Computed values

formula, symmetry, system, functional, surface formation energy [J/m²]
YPdAl, Pnma, (101) surface, r2SCAN, 1.23
Cd3BeS4, P-43m, (210) surface, r2SCAN+rVV10, 0.74
CaAu6, "C2/c, no. 15", (11-1) slab, r2SCAN, 0.93
Cu16InB15Se32, "I-4, no. 82", (110) slab, r2SCAN, 0.27
pyrochlore La2Ir2O7, -, (110) slab, r2SCAN, 1.22
Ag2CdSnSe3S, "P1, no. 1", (100) slab, r2SCAN, 0.33
Tl24CaHg7Br40, "I-4m2, no. 119", (110) slab, r2SCAN, 0.13
K2Pb2Te3, "Pnma, no. 62", (011) slab, r2SCAN+rVV10, 0.33
CuZnAuSnSe4, I-4, (101) surface, r2SCAN+rVV10, 0.40
Sc6CoRu5, "Immm, no. 71", (101) slab, r2SCAN, 2.09
Al2SiTe, "I-42d, no. 122", (211) slab, r2SCAN+rVV10, 0.90
Ta11PtSi24, "C2, no. 5", (001) slab, r2SCAN, 1.99